## bare Cu(111) versus amorphous SiO2 with 4.1 OH per nm², initial uptake of bis(cyclopentadienyl)cobalt after the inhibitor aniline (100 Pa; a full layer wherever it stays), precursor at 10 Pa
transition-state theory on r2SCAN+rVV10 (no better than guessing on published processes) results
remark: this method missed its lab check on sticking probabilities; first steps on ideal surfaces, not a film's selectivity; one patch of a glass that a learned potential made; the slab has a lower form; this approach missed its lab check on selectivity; uptake on Cu(111) is rough
log10 of the uptake rate on Cu(111) over that on SiO2 (150 °C): -28.6
log10 of the uptake rate on Cu(111) over that on SiO2 (250 °C): -23.6
log10 of the uptake rate on Cu(111) over that on SiO2 (350 °C): 1.2